{"compound": "ordered PtSSe0.5Te0.5", "space_group": "Pm", "system": "neutral native tellurium interstitial (Te_i), supercell of 24 atoms", "method": "optB88-vdW", "remark": "doubtful: the k-mesh, or the interpolation on it, may be too coarse", "D(E) averaged from about 0.4 eV below to about 0.4 eV above E_F [states/eV per atom]": 0.312}
{"compound": "Ti5SiN8", "space_group": "I-4", "system": "neutral H interstitial, 28-atom cell, from the pure elements", "method": "PBE", "formation enthalpy [eV]": 0.2}
{"compound": "cuprite Cu2O", "system": "(111)-oriented surface, d_slab = 9.8 Å", "method": "PBE", "calculated energy gap [eV]": 0.6, "lab value": "bulk Cu2O (cubic, Pn-3m): band gap 2.17 eV (298 K)"}
{"compound": "Ge7Si3", "space_group": "R3m", "system": "neutral Ge vacancy (site 5 of 7), 40-atom cell", "method": "PBE", "calculated highest occupied to lowest unoccupied eigenvalue gap [eV]": 0.000}
{"compound": "GeSiCSn", "space_group": "P-4m2", "system": "neutral vacant silicon site (Va_Si), supercell of 32 atoms", "method": "revPBE", "remark": "doubtful", "D(E) averaged from about 0.4 eV below to about 0.4 eV above E_F [states/eV per atom]": 0.197}
{"compound": "manganese ruthenium platinum phosphide (Mn2RuPtP2)", "space_group": "Pmn21", "method": "PBEsol", "D(E) averaged from about 0.4 eV below to about 0.4 eV above E_F [states/eV per atom]": 0.445, "DOS spin polarization near E_F [%]": -21.93, "G_VRH [GPa]": 69.31, "VRH-averaged elastic modulus E [GPa]": 186.8, "largest local spin magnetic moment μ_spin [μ_B]": 2.934}
{"compound": "ordered Sn0.5Si0.5O2", "space_group": "Cmmm", "system": "(010)-oriented surface, d_slab = 9.8 Å", "method": "HSE06@PBE", "ionization potential [eV]": 8.3}
{"compound": "GeSi2N4", "space_group": "P21/m", "system": "carbon replacing nitrogen (C_N) (site 3 of 4), 1/16 substitution", "method": "PBEsol", "cell parameter a [angstrom]": 7.745, "cell parameter along the b axis [angstrom]": 2.980, "length of lattice vector c [angstrom]": 7.817, "mean distance between the dopant and its 3 nearest neighbours [angstrom]": 1.841, "per-atom volume change ΔV/V_0 [%]": 1.156}